Simulation summary

With PET-OMAD-S (machine-learned potential), we obtain for intermetallic Mo6Al7 (space group R-3m, No. 166) (+2% uniaxial strain along [0001]) an E_strained − E_unstrained of 5.245 meV/atom and a stress along the uniaxial loading direction (positive for tension) of 5.735 GPa.

With PET-OMAD-S (machine-learned potential), we obtain for BaMg2Si2O7 (space group C2/c, No. 15) (-1% uniaxial strain along [100]) an E_strained − E_unstrained of 0.312 meV/atom and a stress along the uniaxial loading direction (positive for tension) of -0.755 GPa.

With MEAM (force field), we obtain for h-TiAl2 (+6.75% shear strain between [001] and [010]) an E_strained − E_unstrained of 16.63 meV/atom and a shear stress τ of 4.818 GPa.

With CHGNet 0.3.0 (machine-learned potential), we obtain for intermetallic TaNiPt (space group C2/m, No. 12) (+3% biaxial strain in the (001) plane, other dimensions held) an E_strained − E_unstrained of 32.22 meV/atom and a mean in-plane stress σ∥ (positive = tensile) of 10.64 GPa.